MoSi2-type Al2Fe (I4/mmm) / r2SCAN meta-GGA / mass per unit volume: 4.81 g/cm3 / decomposition energy (negative if stable): -21 meV atom⁻¹ / cohesive energy per atom: 4.21 eV atom⁻¹ / density of states at the Fermi level: 0.01 per eV per atom
triclinic Al4Na2O7 (P-1) / DFT (PBEsol) / mass per unit volume: 3.30 g/cm3 / decomposition energy (negative if stable): 34 meV atom⁻¹
K2NaSbSeS3 (Cmc21) / r2SCAN+rVV10 / mass per unit volume: 3.07 g/cm3 / decomposition energy (negative if stable): 1 meV atom⁻¹ / cohesive energy per atom: 3.24 eV atom⁻¹
monoclinic ZnMgSi2P4 (C2) / r2SCAN+rVV10 / mass per unit volume: 2.83 g/cm3 / decomposition energy (negative if stable): 11 meV atom⁻¹ / cohesive energy per atom: 3.86 eV atom⁻¹